Computed values

vdW-DF gives CNTi$_{3}$W (space group #38) an electronic DOS in a window of about ±0.2 eV centered on the Fermi energy of 0.559 states/eV per atom.
DFT-LDA predicts that AlAgPtPd (space group #139) has an electronic DOS in a window of about ±0.2 eV centered on the Fermi energy of 0.271 states/eV per atom.